breaking of the Si-Si bond in SiH(NH$_2$)$_2$-SiH$_3$ by HF in water (silicon-rich nitride modelled as a cluster) (3 further explicit waters, etchant at 1 mol/L, associative path) was studied in DLPNO-CCSD(T)/CBS//B3LYP-D4 plus ωB97M-V/SMD solvation (remark: this method missed its lab check; the change with temperature is unreliable; probably overstates the barrier, as another protonated group would leave first), where its log10 of the Eyring rate per bond in s⁻¹ (80 °C, 1 mol/L of etchant) equals 2.8. Within r2SCAN-D4/SMD//B3LYP-D4, Si–O bond cleavage in SiH$_2$(GeH$_3$)-OH (a cluster model of SiGe) by HF together with H$_3$O⁺ in aqueous solution (3 further explicit waters, etchant at 1 mol/L, its parts already together, associative path) (remark: this method missed its lab check; the change with temperature is unreliable) is found to have a log10 of the Eyring rate per bond in s⁻¹ (80 °C, 1 mol/L of preassociated etchant) of 4.6. the oxidation of the Ge–Ge bond in the Ge model cluster GeH$_2$(GeH$_3$)-GeH$_3$ by aqueous H$_2$O$_2$ (1 further explicit water, etchant at 1 mol/L, one-step oxidation) was studied in LC-ωPBE-D3(BJ)/SMD//B3LYP-D4 (remark: this method missed its lab check; the change with temperature is unreliable; ωB97M-V's barriers for Ge and SiGe are far above those from measured etch rates), where its log10 of the Eyring rate per bond in s⁻¹ (80 °C, 1 mol/L of etchant) equals -18.8. Si-Si bond cleavage in SiH(SiH$_3$)$_2$-SiH$_3$ (a cluster model of silicon) by HF$_2$⁻ in aqueous solution (1 further explicit water, etchant at 1 mol/L, associative path) was studied in LC-ωPBE-D3(BJ)/SMD//B3LYP-D4 (remark: this method missed its lab check; the change with temperature is unreliable; rough, as its top isn't a saddle; with so few waters the barrier may be far off), where its log10 of the Eyring rate per bond in s⁻¹ (80 °C, 1 mol/L of etchant) equals -9.1. Within ωB97M-V/C-PCM//B3LYP-D4, H$_3$O⁺-assisted Si–O scission of Si(NH$_2$)$_2$(OH)-OSiH$_3$ (SiON cluster model) by H$_3$PO$_4$ in water (3 further explicit waters, etchant at 1 mol/L, its parts already together, associative path) (remark: this method missed its lab check; the change with temperature is unreliable; probably overstates the barrier, as another protonated group would leave first) is found to have a log10 of the Eyring rate per bond in s⁻¹ (80 °C, 1 mol/L of preassociated etchant) of 5.0 and a log10 of the Eyring rate per bond in s⁻¹ (160 °C, 1 mol/L of preassociated etchant) of 6.4. the aqueous cleavage of the Si-C bond of SiF3-CH2Si(OH)3 (a cluster model of SiC or SiCO) by water (3 further explicit waters, in pure water, associative path) was studied in PBE0-D3(BJ)/SMD//B3LYP-D4 (remark: this method missed its lab check; the change with temperature is unreliable), where its log10 of the Eyring rate per bond in s⁻¹ (80 °C, in pure water) equals -11.1 and its log10 of the Eyring rate per bond in s⁻¹ (160 °C, in pure water) equals -8.3. the Si-C bond-breaking step in wet etching of low-k OSG (modeled by the Si(OH)$_3$-CH$_3$ cluster) by aqueous F⁻ (4 further explicit waters, etchant at 1 mol/L, associative path) was studied in ωB97M-V/C-PCM//B3LYP-D4 (remark: this method missed its lab check; the change with temperature is unreliable), where its log10 of the Eyring rate per bond in s⁻¹ (80 °C, 1 mol/L of etchant) equals -11.7. Within PBE0-D3(BJ)/SMD//B3LYP-D4, aqueous Ge-O scission with OH⁻ as the etching species (Ge(OH)$_3$-OGe(OH)$_3$ cluster for GeO$_2$) (1 further explicit water, etchant at 1 mol/L, associative path) (remark: this method missed its lab check; the change with temperature is unreliable; with so few waters the barrier may be far off) is found to have a log10 of the Eyring rate per bond in s⁻¹ (80 °C, 1 mol/L of etchant) of 8.0. the aqueous oxidation of the Ge-H bond of GeH(SiH3)2-H (a cluster model of SiGe) by H2O2 with HF (3 further explicit waters, etchant at 1 mol/L, its parts already together, one-step oxidation) was studied in LC-ωPBE-D3(BJ)/SMD//B3LYP-D4 (remark: this method missed its lab check; the change with temperature is unreliable; B3LYP-D4 and ωB97M-V disagree, so the saddle may be misplaced; ωB97M-V's barriers for Ge and SiGe are far above those from measured etch rates), where its log10 of the Eyring rate per bond in s⁻¹ (80 °C, 1 mol/L of preassociated etchant) equals -13.2. Si–Si bond cleavage in the silicon cluster model SiH$_3$-SiH$_3$ by HF in water (4 further explicit waters, etchant at 1 mol/L, associative path) was studied in DLPNO-CCSD(T)/CBS//B3LYP-D4 plus ωB97M-V/SMD solvation (remark: this method missed its lab check; the change with temperature is unreliable; a structure keeps a stray imaginary mode), where its log10 of the Eyring rate per bond in s⁻¹ (80 °C, 1 mol/L of etchant) equals -4.4. the aqueous reaction Zr(OSiH$_3$)$_2$(OH)-OSiH$_3$ + F⁻ (Zr–O cleavage, Zr silicate cluster model) (3 further explicit waters, etchant at 1 mol/L, a path on which the metal first binds the new group) was studied in r2SCAN-D4/SMD//B3LYP-D4 (remark: this method missed its lab check; the change with temperature is unreliable; the metal has fewer neighbors than in many solids, so may react far more easily than its film; the metal may hold too few waters; ωB97M-V's barriers on metals are below measured ones; forms with a further bridge, which can be much lower, were left out), where its log10 of the Eyring rate per bond in s⁻¹ (80 °C, 1 mol/L of etchant) equals 5.2. Within LC-ωPBE-D3(BJ)/SMD//B3LYP-D4, In–P bond oxidation in In(OH)$_2$(H$_2$O)-PH$_2$ (InP cluster model) by aqueous H$_2$O$_2$ (6 further explicit waters, etchant at 1 mol/L, multistep oxidation) (remark: this method missed its lab check; the change with temperature is unreliable; the metal has fewer neighbors than in many solids, so may react far more easily than its film; the metal may hold too few waters; ωB97M-V's barriers on metals are below measured ones) is found to have a log10 of the Eyring rate per bond in s⁻¹ (80 °C, 1 mol/L of etchant) of -9.2.